DFT results

MgBi₂Te₄, lead dopant on a bismuth site in a sheet, 1 in 8
functional: PBEsol
remark: doubtful: it includes the strain energy of another functional's geometry
substitution energy E_sub: 0.33 eV